Simulation summary

We ran DFT-r2SCAN on Al$_{2}$GaAu$_{2}$ (No. 36) and found that its energy of formation is -0.24 eV per atom.

When Hf6InGaN (P3m1) is calculated with DFT-PBEsol, the energy of formation is -0.58 eV per atom.

We ran SevenNet-l3i5 (machine-learned potential) on LaNi4Co (Cmmm) and found that its energy of formation is -0.25 eV per atom. Experiment gives LaNi4Co (CaCu5 type, P6/mmm) a formation enthalpy of -147.3 kJ/mol (298 K).

We ran DFT-r2SCAN on Cd$_{2}$Mg$_{2}$CsAs$_{3}$ (No. 47) and found that its energy of formation is -0.61 eV per atom.

We ran vdW-DF2 on InTi$_{2}$N (No. 160) (remark: doubtful: it includes the strain energy of another functional's geometry) and found that its energy of formation is -0.95 eV per atom.

When Al$_{8}$Ni$_{2}$Rh$_{4}$RuIr (No. 44) is calculated with DFT-r2SCAN, the energy of formation is -0.98 eV per atom.

When V$_{8}$N (No. 136) is calculated with PET-OMat-S (machine-learned potential), the energy of formation is -0.33 eV per atom.

When HfPt8 (I4/mmm) is calculated with MACE-MPA-0 (machine-learned potential), the energy of formation is -0.52 eV per atom.

We ran DFT (LDA) on alpha-lead(II) oxide and found that its energy of formation is -1.33 eV per atom. Measurements on it find a formation enthalpy of -217.3 kJ/mol (litharge, 298 K).

We ran DFT-HSE06 on La$_{8}$O$_{8}$Te$_{3}$S (No. 123) (remark: doubtful: it includes the strain energy of another functional's geometry) and found that its energy of formation is -3.23 eV per atom.

We ran DFT-r2SCAN on Hg$_{2}$SiTe$_{4}$ (No. 1) (remark: doubtful: it includes the strain energy of another functional's geometry) and found that its energy of formation is -0.12 eV per atom.

When Ag$_{4}$Mg$_{2}$Sr (No. 139) is calculated with DFT-HSE06 (remark: doubtful: it includes the strain energy of another functional's geometry), the energy of formation is -0.23 eV per atom.

We ran vdW-DF2 on PbZnPt$_{3}$Sb (No. 1) (remark: doubtful: it includes the strain energy of another functional's geometry) and found that its energy of formation is -0.21 eV per atom.

When HfCaCl$_{6}$ (No. 148) is calculated with SCAN+rVV10, the energy of formation is -2.38 eV per atom.

When SnNiCu (No. 189) is calculated with DFT-PBEsol, the energy of formation is 0.02 eV per atom.

We ran WC on AgIn$_{2}$Cu$_{3}$ (No. 38) (remark: doubtful: it includes the strain energy of another functional's geometry) and found that its energy of formation is 0.06 eV per atom.

We ran LAK on PbNiLuLi (No. 216) and found that its energy of formation is -0.31 eV per atom.

We ran DFT-PBEsol on Ir3CuZn4 (Cmcm) (remark: doubtful: it relaxed to a cell whose proportions differ from the given one's by over 8%) and found that its energy of formation is -0.16 eV per atom.

When SnZrTiSe$_{6}$ (No. 149) is calculated with vdW-DF-cx (remark: doubtful: it includes the strain energy of another functional's geometry), the energy of formation is -0.94 eV per atom.

When CdScPdNi (F-43m) is calculated with WC, the energy of formation is -0.52 eV per atom.

We ran SevenNet-0 (machine-learned potential) on AgMg$_{2}$EuSi (No. 107) and found that its energy of formation is -0.31 eV per atom.

We ran r2SCAN+D3(BJ) on C6H14N4O4S2 (P-1) and found that its energy of formation is -0.44 eV per atom.

We ran DFT (LDA) on NiCoCr$_{6}$Nb$_{2}$Ta$_{2}$ (No. 10) (remark: doubtful: it includes the strain energy of another functional's geometry) and found that its energy of formation is -0.08 eV per atom.

When Li6PO5Br (F-43m) is calculated with MACE-MPA-0 (machine-learned potential), the energy of formation is -2.27 eV per atom.